DFT results

[PBEsol+D3(BJ)] Bi2SbAsSe3Te3 (Pm) (remark: doubtful: it includes the strain energy of another functional's geometry): energy of mixing from Bi2Sb2Se3Te3 and Bi2As2Se3Te3 in the Pm structure = -7.036 meV/atom